First-principles data

- NaBiTc₂O₆ [Pmn2₁]: r2SCAN+rVV10 largest local moment 1.52 μB, μ_0M_s 0.00 T, energy of the lowest non-ferromagnetic order relative to the ferromagnetic state -241 meV per magnetic atom
- Fe₇Ge [C2/m]: r2SCAN+rVV10 largest local moment 2.72 μB, μ_0M_s 2.22 T, magnitude of the spin polarisation P at the Fermi energy 17 %, energy of the lowest non-ferromagnetic order relative to the ferromagnetic state 156 meV per magnetic atom